Simulation summary

r²SCAN+rVV10 gives VNiSe3 [Ama2] a Ni-site V_zz of -2.75 ×10²¹ V/m², a quadrupole asymmetry parameter for nickel of 0.36, a Ni quadrupolar coupling constant C_Q (absolute value) of 10.8 MHz, a highest ν_NQR(Ni) of 5.51 MHz, a V-site V_zz of -1.17 ×10²¹ V/m² and a quadrupole asymmetry parameter for vanadium of 0.70.

DFT-HSE06 gives C40H24CuN6O6 [P-1] a calculated minimum direct band gap of 3.05 eV.

r²SCAN+U predicts that Fr3NpF6 [C2/m] has an enthalpy of formation of -3.34 eV atom⁻¹.

DFT-r2SCAN predicts that the 121Sb Mössbauer spectrum of VCoSb [F-43m] has an isomeric shift of Sb referred to InSb of 2.90 mm/s and a Sb quadrupole interaction eQV_zz of 0.00 mm/s.

DFT-r2SCAN predicts that IrSi2 [Fm-3m] has a mean Ir Bader volume of 23.3 Å³ and a mean Si Bader volume of 11.2 Å³.

r²SCAN+rVV10 gives ZrTh2Ba3As6 [C2/m] a Th-site V_zz of 5.69 ×10²¹ V/m², a quadrupole asymmetry parameter for thorium of 0.02, a Th quadrupolar coupling constant C_Q (absolute value) of 428 MHz, a highest ν_NQR(Th) of 128 MHz, a Zr-site V_zz of 0.185 ×10²¹ V/m² and a quadrupole asymmetry parameter for zirconium of 0.21.

DFT-r2SCAN gives W2Yb2C3 [C2/m] a site-resolved magnetic moment (Yb) of 0.37 Bohr magnetons.

DFT-r2SCAN gives In2La6Sb [P-62m] an enthalpy of formation of -0.66 eV atom⁻¹.

r²SCAN+rVV10 predicts that C12H17NO4 [P-1] has a splitting of the top two valence bands of 0.02 eV.

DFT-r2SCAN gives HfTi4Ir [C2/m] a 5d-projected electron count per Hf site in the occupied bands of 3.2, a centroid of the occupied Hf 5d PDOS (E_F = 0) of -2.04 eV, a 3d-projected electron count per Ti site in the occupied bands of 2.9, a centroid of the occupied Ti 3d PDOS (E_F = 0) of -1.52 eV, a 5d-projected electron count per Ir site in the occupied bands of 7.9 and a centroid of the occupied Ir 5d PDOS (E_F = 0) of -3.69 eV.

r²SCAN+U gives V4MgO8F4 [P1] an enthalpy of formation of -2.64 eV atom⁻¹.

r²SCAN+rVV10 predicts that LaNaRb2Br6 [P2_1/c] has a Na quadrupolar coupling constant C_Q (absolute value) of 0.402 MHz, a highest ν_NQR(Na) of 0.225 MHz, a La-site V_zz of 1.42 ×10²¹ V/m², a quadrupole asymmetry parameter for lanthanum of 0.19, a La quadrupolar coupling constant C_Q (absolute value) of 7.10 MHz and a highest ν_NQR(La) of 1.52 MHz.

r²SCAN+rVV10 predicts that K3HBrCl [P21/m] has an energy above the convex hull of 23 meV/atom, a crystal binding energy relative to isolated atoms of 2.82 eV atom⁻¹ and a volumetric mass density of 2.20 g cm⁻³.

DFT-HSE06 predicts that TiSe2O6 [P2_1/c] has a calculated band gap of 4.03 eV.

r²SCAN+rVV10 gives BiPbS2Br [P2_1/m] an electron effective mass along a direction 14° from [001] of 0.23 m_0, an effective mass of electrons at an angle of 14° to the normal of the (100) plane of 0.39 m_0 and an effective mass of electrons along the crystallographic b axis of 0.67 m_0.

DFT-r2SCAN predicts that FeCaB4 [Cmmm] has a ⟨q_Bader⟩(Ca) of 1.36 e, a ⟨q_Bader⟩(Fe) of 0.52 e and a ⟨q_Bader⟩(B) of -0.47 e.